Compound	Symmetry	Case	Functional	Remark	Mean electron effective mass [m_e]
triclinic PbGeSeS3	P1, no. 1	-	GLLB-SC	doubtful	0.63
tetragonal Pb2ScTaO6 (lead scandium tantalum oxide)	P4/mmm, no. 123	2 GPa	DFT (PBE)	doubtful	0.46
tetragonal PbZrO3 (lead(II) zirconate)	P4mm, no. 99	-	DFT (PBEsol)	-	0.32
orthorhombic BaZrTi2O7	Imma, no. 74	-	r2SCAN meta-GGA	-	0.89
Cu3In2AlO6	C2/m	-	DFT (PBEsol)	-	0.51
tetragonal ordered Ge0.5Si0.5O2	P-421m, no. 113	-	r2SCAN meta-GGA	-	0.37
trigonal LaLuO3 (lanthanum lutetium oxide)	P3m1, no. 156	-	DFT-LDA	-	1.09
orthorhombic Pb2BiTaO6	Amm2, no. 38	+2.4% biaxial strain parallel to (001)	DFT (PBE)	-	0.60
monoclinic ordered Mg0.5Zn0.5Cl2	C2/m, no. 12	+2.4% biaxial strain parallel to (100)	DFT-LDA	-	0.40
tetragonal ScNbO4 (scandium orthoniobate)	P-4m2, no. 115	-	PW91	doubtful	0.63
cubic ordered BaHf0.25Zr0.75O3	Im-3m, no. 229	+2% biaxial strain parallel to (001)	DFT-LDA	-	0.47
Sn3Ge3N8	R3	+0.8% biaxial strain in the (0001) plane	DFT (PBE)	-	0.11
LiInO2	P63/mmc	-	vdW-DF-C09	-	0.30
Pb2Bi2Se5	P-3m1	-	rev-vdW-DF2	-	0.14
GeBi2Te4	-	2D sheet, uniaxial Δa/a0 = +2% at fixed transverse dimensions, with a the shortest lattice vector	DFT (PBEsol)	-	0.11
monoclinic ordered K0.5Na0.5HTe	Pm, no. 6	uniaxially strained by +2.4% along [010]	PBE+D3	-	0.32
rhombohedral BiGaO3	R3c, no. 161	-	WC	-	0.60
orthorhombic ordered W0.25Mo0.75Te2	Imm2, no. 44	-	rev-vdW-DF2	doubtful	0.48
monoclinic ordered W0.5Mo0.5S0.75Se1.25	Cm, no. 8	+1% biaxial strain parallel to (100)	r²SCAN+D3(BJ)	-	0.56
rhombohedral NaY2FeO6	R-3, no. 148	-	DFT (PBEsol)	-	1.51
Si3CO8	C2	+1.5% biaxial strain in the (001) plane	GLLB-SC	-	0.57
hexagonal InAlO3	P63/mmc, no. 194	-	DFT (PBE)	-	0.28
monoclinic ordered Hf0.5Ti0.5O2	C2/m, no. 12	-	DFT (PBE)	-	0.86
alpha-diiron trioxide	-	+3% biaxial strain parallel to (0001)	DFT (PBE)	doubtful: the run may have ended in a false, metastable or unconverged electronic or spin state	3.35